Simulation summary

Q: What does GGA-PBEsol give for perovskite SrHfO3 with 2 Gd for Sr and 1 Sr vacancy in 8 formula units (lowest arrangement found, stress-free, space group Pm, pseudocubic axes a ≤ b ≤ c) (remark: not checked against measurements; includes local shifts around the defects)?
A: The mean polar displacement of Hf along a is 0.033 Å, the mean polar displacement of Hf along b is 0.000 Å, the mean polar displacement of Hf along c is 0.035 Å and the ionic polarization from formal charges is 12.0 μC/cm².